First-principles data

Crystal; Space group; Case; Theory; Remark; Result
alpha-quartz SiO2; P3221; vacancy of O, in its lowest form at each charge; DD-r²SCAN; not checked against measurements; "lowest principal value of the elastic dipole (positive if it expands the crystal) (charge +2, Fermi level at the valence band top) -4.2 eV; middle principal value of the elastic dipole (positive if it expands the crystal) (charge +2, Fermi level at the valence band top) -0.9 eV; highest principal value of the elastic dipole (positive if it expands the crystal) (charge +2, Fermi level at the valence band top) 2.8 eV"
beta-gallia; No. 12; tungsten atom occupying a gallium lattice site (W(Ga)), lowest-energy configuration for each charge state; r²SCAN; not checked against measurements; "lowest principal value of the elastic dipole (positive if it expands the crystal) (charge +3, Fermi level at the valence band top) 3.0 eV; middle principal value of the elastic dipole (positive if it expands the crystal) (charge +3, Fermi level at the valence band top) 10.1 eV; highest principal value of the elastic dipole (positive if it expands the crystal) (charge +3, Fermi level at the valence band top) 10.5 eV"